| crystal | case | method | remark | result |
|---|---|---|---|---|
| single gas-phase pair of neutral Si and Y atoms | lowest electronic state obtained, classical binary collision, repulsive part of the potential only, energy in the centre-of-mass frame | scalar-relativistic r²SCAN | not checked against measurements | momentum-transfer cross section (at 100 eV) 3.93 Å²; momentum-transfer cross section (at 300 eV) 2.27 Å²; momentum-transfer cross section (at 1000 eV) 1.07 Å²; momentum-transfer cross section (at 3000 eV) 0.505 Å² |
| single gas-phase pair of neutral Zn and Kr atoms | lowest electronic state obtained, classical binary collision, repulsive part of the potential only, energy in the centre-of-mass frame | scalar-relativistic MP2 | not checked against measurements | momentum-transfer cross section (at 100 eV) 3.96 Å²; momentum-transfer cross section (at 300 eV) 2.43 Å²; momentum-transfer cross section (at 1000 eV) 1.37 Å²; momentum-transfer cross section (at 3000 eV) 0.709 Å² |
| single gas-phase pair of neutral V and Sr atoms | lowest electronic state obtained, classical binary collision, repulsive part of the potential only, energy in the centre-of-mass frame | scalar-relativistic PBE0 | not checked against measurements | momentum-transfer cross section (at 100 eV) 4.02 Å²; momentum-transfer cross section (at 300 eV) 2.46 Å²; momentum-transfer cross section (at 1000 eV) 1.30 Å²; momentum-transfer cross section (at 3000 eV) 0.638 Å² |
| an isolated pair of neutral Ti and La atoms | lowest electronic state found, classical scattering by the repulsive part of the potential, by centre-of-mass energy | scalar-relativistic LDA | not checked against measurements | momentum-transfer cross section (at 100 eV) 4.38 Å²; momentum-transfer cross section (at 300 eV) 2.75 Å²; momentum-transfer cross section (at 1000 eV) 1.45 Å²; momentum-transfer cross section (at 3000 eV) 0.760 Å² |
| an isolated pair of neutral Ni and As atoms | lowest electronic state found, classical scattering by the repulsive part of the potential, by centre-of-mass energy | scalar-relativistic LDA | not checked against measurements | momentum-transfer cross section (at 100 eV) 3.51 Å²; momentum-transfer cross section (at 300 eV) 2.28 Å²; momentum-transfer cross section (at 1000 eV) 1.24 Å²; momentum-transfer cross section (at 3000 eV) 0.630 Å² |
| single gas-phase pair of neutral B and Ir atoms | lowest electronic state obtained, classical binary collision, repulsive part of the potential only, energy in the centre-of-mass frame | scalar-relativistic CCSD(T) | not checked against measurements | momentum-transfer cross section (at 100 eV) 2.50 Å²; momentum-transfer cross section (at 300 eV) 1.50 Å²; momentum-transfer cross section (at 1000 eV) 0.728 Å²; momentum-transfer cross section (at 3000 eV) 0.334 Å² |
| single gas-phase pair of neutral F and Se atoms | lowest electronic state obtained, classical binary collision, repulsive part of the potential only, energy in the centre-of-mass frame | scalar-relativistic MP2 | not checked against measurements | momentum-transfer cross section (at 100 eV) 2.57 Å²; momentum-transfer cross section (at 300 eV) 1.58 Å²; momentum-transfer cross section (at 1000 eV) 0.753 Å²; momentum-transfer cross section (at 3000 eV) 0.339 Å² |
| an isolated pair of neutral He and Ir atoms | lowest electronic state found, classical scattering by the repulsive part of the potential, by centre-of-mass energy | scalar-relativistic CCSD(T) | not checked against measurements; less sure, as one determinant describes the pair poorly | momentum-transfer cross section (at 100 eV) 1.67 Å²; momentum-transfer cross section (at 300 eV) 0.904 Å²; momentum-transfer cross section (at 1000 eV) 0.397 Å²; momentum-transfer cross section (at 3000 eV) 0.160 Å² |
| an isolated pair of neutral Si and Sb atoms | lowest electronic state found, classical scattering by the repulsive part of the potential, by centre-of-mass energy | scalar-relativistic PBE0 | not checked against measurements | momentum-transfer cross section (at 100 eV) 4.01 Å²; momentum-transfer cross section (at 300 eV) 2.40 Å²; momentum-transfer cross section (at 1000 eV) 1.24 Å² |
| single gas-phase pair of neutral Ag and Ba atoms | lowest electronic state obtained, classical binary collision, repulsive part of the potential only, energy in the centre-of-mass frame | scalar-relativistic MP2 | not checked against measurements; less sure, as one determinant describes the pair poorly | momentum-transfer cross section (at 100 eV) 5.43 Å²; momentum-transfer cross section (at 300 eV) 3.57 Å²; momentum-transfer cross section (at 1000 eV) 2.06 Å²; momentum-transfer cross section (at 3000 eV) 1.11 Å² |
| an isolated pair of neutral Rb and Ta atoms | lowest electronic state found, classical scattering by the repulsive part of the potential, by centre-of-mass energy | scalar-relativistic CCSD(T) | not checked against measurements; less sure, as one determinant describes the pair poorly | momentum-transfer cross section (at 100 eV) 5.15 Å²; momentum-transfer cross section (at 300 eV) 3.25 Å²; momentum-transfer cross section (at 1000 eV) 1.81 Å² |
| an isolated pair of neutral La and Bi atoms | lowest electronic state found, classical scattering by the repulsive part of the potential, by centre-of-mass energy | scalar-relativistic Hartree-Fock | not checked against measurements | momentum-transfer cross section (at 100 eV) 6.88 Å²; momentum-transfer cross section (at 300 eV) 4.29 Å²; momentum-transfer cross section (at 1000 eV) 2.42 Å²; momentum-transfer cross section (at 3000 eV) 1.34 Å² |